## a Ga vacancy near the interface of pseudomorphic In0.5Ga0.5As on InP(001), 8.1 Å into the In0.5Ga0.5As from interface 1, at a site bonded to 4 As
HSE06 results
remark: one site in one model; a metastable level; a broken-symmetry spin state; this method missed its lab check
transition level above valence band of In0.5Ga0.5As (-1/-2): 0.21 eV
transition level below conduction band of In0.5Ga0.5As (-1/-2): 0.31 eV
transition level above valence band of InP (-1/-2): 0.67 eV
transition level below conduction band of InP (-1/-2): 0.65 eV

## short-circuited Al(001)/PbTiO3(001)/Al(001) capacitor with a tetragonal P4mm film, 16 cation layers, TiO2 below, PbO above, fcc Al lattice-matched to the film, abrupt interfaces, monodomain, polarization oriented away from the top interface
spin-polarized r2SCAN+rVV10 on geometries relaxed without spin results
remark: the same calculation in HSE06 missed its lab check; an electrode reconstructed; sensitive to the k-mesh; carriers spilled into the film in r2SCAN+rVV10, so barriers and fields reflect a pinned band edge, not the interface
electron barrier (interface that the polarization points away from): 0.25 eV
electron barrier (interface that the polarization points toward): -0.49 eV
hole barrier (interface that the polarization points away from): 1.70 eV
hole barrier (interface that the polarization points toward): 2.44 eV

## hexagonal Co (space group P6_3/mmc), step running along [-12-10] that results from misorientation towards (0001) on the (10-11) surface, one-layer step derived from non-reconstructed vicinal (20-23), 10.0 Å terraces capped by a narrowly spaced plane pair, second most energetically favorable edge termination at the PBEsol level, its lowest-coordination site being Co with 7 nearest neighbors
PBEsol results
lowering of the step energy by relaxation (per period): 68 meV
number of missing neighbours per period (within 2.92 Å, beyond the terraces'): 1.44
step period: 2.45 Å
step height: 1.87 Å

## aluminum (110) (clean starting surface, added fluorine coverage 13.3 nm⁻²), recoil ejection of F from the surface, 0.90 nm² slab at 0 K, outermost F launched along the outward normal, 1 bond to substrate Al
r2SCAN results
length of its F-Al bond to the surface (before the kick): 1.64 Å
Bader charge of the kicked F (before the kick): -0.83 e
mean Bader charge of the Al bonded to it (before the kick): 2.54 e

## interstitial hydrogen near the Si3N4/Si(111) heterointerface, 0.9 Å into the amorphous Si3N4 from interface 1, bonded to 1 N at charge +1, bonded to 1 N at charge -1, Fermi level at the VBM of Si, against H2 molecules
HSE06 results
remark: one site in one model; the H stays a proton, with its electrons on the stack's own atoms; not checked against measurements
formation energy (charge 0): 0.70 eV
formation energy (charge -1): 1.72 eV

## amorphous Ga2O3, Ga atom (with a share of the trapped electrons; neighbours O at 1.94, 1.96, 2.02 and 2.02 Å; nearest metal Ga at 2.42 Å; 3.49 Å from the defect) at an O vacancy holding one H (charge -1; as H on metal; the missing O was bonded to 3 Ga; nearest metals Ga at 1.9 Å, Ga at 2.0 Å, Ga at 2.2 Å, Ga at 3.0 Å and Ga at 3.2 Å)
HSE06 ΔSCF on r2SCAN geometries results
remark: not checked against measurements; a learned potential made the glass; metals trap two of the electrons; without the cell's charged background, about 0.2 eV higher per unit of positive charge
core-level Ga 2p binding-energy shift (relative to its element's mean in the defect-free film): -1.25 eV

## clean Ta(110), ordered monolayer of the alkyne C6H10 (R-C≡CH → RCC* + ½ H2, R = butyl), 1-molecule cell, 4.35 molecules/nm²
optB88-vdW on rev-vdW-DF2 geometries results
remark: not checked against measurements
reaction energy per molecule (from the uncoated surface and the gas, negative if favourable): -4.19 eV

## single Ir adatom on monolayer h-BN under 1.5% of biaxial tension
PBEsol results
remark: the same calculation in r2SCAN+rVV10 missed its lab check on barriers; functionals disagree on its spin
hopping diffusion barrier in the easiest direction: 0.314 eV

## the reaction Mo(NH3)(PF3)5* → Mo(NH2)(PF3)5* + H* on Mo/N-terminated β-Mo2N(001)
rev-vdW-DF2 results
remark: this method missed its lab check
activation barrier from the adsorbed reactant: 0.61 eV

## single Co impurity atom in densified SiO2 glass, average of the lowest-energy sites of the cells
r2SCAN+rVV10 on r2SCAN geometries results
remark: not checked against measurements; the glass is a bond-switching model
transition level above valence band (+2/+1): 2.13 eV
transition level above valence band (+1/0): 3.89 eV
transition level above valence band (0/-1): 4.77 eV

## amorphous In-Ga oxide (In:Ga = 1:1), O atom (of a hydroxyl; neighbours Ga at 1.92 Å (which has 4 O), Ga at 1.98 Å (4 O); H at 0.977 Å; 0.98 Å from the defect) at interstitial H (charge +1; as a hydroxyl; nearest metals Ga at 2.4 Å, Ga at 2.5 Å, Ga at 2.5 Å, Ga at 2.6 Å and In at 3.2 Å), 1 eV broadening, energy scale calibrated to ZnO's measured peak
r2SCAN with a full core hole results
remark: not checked against measurements; a learned potential made the glass
peak cross-section of the O K-edge absorption (1st of 2 peaks): 1.83 Mb
peak cross-section of the O K-edge absorption (2nd of 2 peaks): 1.21 Mb

## B_Si + H near the HfO2/Si(001) interface, 3.1 Å deep in Si, interface 1, top HfO2/Si(001) interface
HSE06 results
remark: one site in one model; shallow levels aren't counted; the passivant doesn't stay bonded at the defect; its depth differs with its charge
stable charge across the gap of Si: 0.00 e

## initially clean GaAs(110) after adsorption of 8.9 F atoms per nm², reaction F(g) → F(surface), cell area 1.35 nm²
HSE06//r2SCAN+rVV10 results
remark: r2SCAN+rVV10 missed its lab check on metals; a rebuilt layer, which a real surface needn't reach
mean reaction energy (from zero up to this coverage): -4.14 eV

## fluorinated (-111) facet of m-HfO2 carrying 18.3 F per nm², one impact of a neutral 25 eV Kr atom, normal incidence, impact parameter 1.14 Å to F (1.0 Å above the top) and 1.30 Å to Hf (0.5 Å below the top), slab at 0 K
r2SCAN molecular dynamics results
remark: not checked against measurements; one trajectory, not a mean
exit angle of the reflected Kr (from the normal): 22 degrees
scattering angle of the reflected Kr (from its incident direction): 158 degrees

## hexagonal TaN (space group P-6m2), interstitial vanadium diffusion
r2SCAN results
Bader charge of V (at the transition state): 0.75 e
magnetic moment of V (at the transition state): 0 μB
relaxation volume (at the transition state): 20.5 Å³
shortest V-N distance (at the transition state): 1.70 Å
shortest V-Ta distance (at the transition state): 2.15 Å

## (benzene)(1,3-cyclohexadiene)ruthenium adsorbed on bare W(110), undissociated, 0.88 molecules/nm²
r2SCAN+rVV10 results
remark: partly dissociated, with a bond stretched by over 18%
shortest bond from adsorbate Ru to surface W: 2.36 Å
largest change in Ru-C bond length on adsorption: 2.245 Å
largest change in C-C bond length on adsorption: 0.100 Å
largest change in C-H bond length on adsorption: 0.049 Å

## formation of Ir(CO)4 and NH3 from IrH(CO)4 and NH2 via gas-phase abstraction
PW6B95-D3(BJ)//ωB97X-D3(BJ) results
remark: the same calculation in ωB97M-V missed its lab check on transition metals' reaction enthalpies; strong spin-orbit coupling is left out
reaction enthalpy at 298 K: -150.7 kJ/mol

## Al3O3N glass, reaction Al-N + H2 → Al-H + H-N of one molecule with one Al-N bond, single site chosen for low TS energy, bond length: 1.92 Å, attacked Al coordination: 1 O + 3 N, leaving N coordination: 4 Al, angles to the bond at that N: 101°, 106°, 133°
r2SCAN+rVV10 results
remark: this method missed its lab check on reaction energies; a learned potential made the glass; other bonds change too; the search is unsure in glasses with a metal
reaction energy (from the free gas and the empty glass, negative if favourable): 0.49 eV

## c-In2O3, Li substituting for In (LiIn), C2 In site, +1 charge, spin-polarized with 1 unpaired electron(s), phonon–carrier scattering neglected, defect density 1e20 cm⁻³
PBEsol (partly with r2SCAN force constants) + T-matrix and Boltzmann transport results
remark: the same calculation in r2SCAN missed its lab check on dopants that give free carriers; the defect's scattering is probably a little low; leaves out scattering by the defect's spin or reorientation
lattice thermal conductivity at 300 K (with only the defect's force-constant change): 8.39 W/(m K)

## W substituting on the Mo site at the (211) twin interface in C11b-type MoSi2, most open Mo substitutional site, solute coverage 1/0.85 nm⁻²
r2SCAN results
remark: not checked against measurements
segregation energy from a substitutional site in bulk MoSi2 (negative if bound): 0.01 eV

## polar orthorhombic (Pca21) Hf0.5Zr0.5O2 with N on 3.12% of the anion sites and compensating vacancies on 1.56% of the O sites, clamped to the polar phase's (111) plane at +2% biaxial strain, in its own lowest orientation, one quasi-random Hf16Zr16O61N2 cell
PBEsol results
remark: not checked against measurements
energy relative to the polar Pca21 film: 0.0 meV per formula unit

## trigonal Nb2N (space group P-31m), Ir diffusion via vacancies, substitutional on the Nb site, paired with V_Nb
RPBE on r2SCAN geometries results
remark: the same calculation in r2SCAN missed its lab check
activation energy of diffusion at a fixed vacancy concentration: 2.27 eV

## monoclinic ZrO2, interstitial C (C_{i}), overall spin moment 1 μB when the defect charge is +1, 0 μB when it is 0
HSE06 results
remark: one charge is never the lowest (negative U)
mass-weighted displacement ΔQ between the charge states (+1/0): 1.95 amu^½ Å
largest displacement of an atom between the charge states (+1/0): 0.24 Å

## isolated Ti adatom at the A-type step (square microfacet) of Pt(111)
r2SCAN+rVV10 results
remark: the slab's magnetism may be an artefact
energy at the step's foot relative to the terrace: -1.221 eV